Calculated properties

| compound | space group | system | method | remark | IP [eV] |
|---|---|---|---|---|---|
| BaMgS₂ | - | slab model of the (001) surface, roughly 9 angstroms thick, using the ordered phase's crystallographic axes | DFT-LDA | - | 4.7 |
| MoReS₄ | Pm, monoclinic | atomically thin sheet, 2L | HSE06+D3(BJ) | doubtful | 5.2 |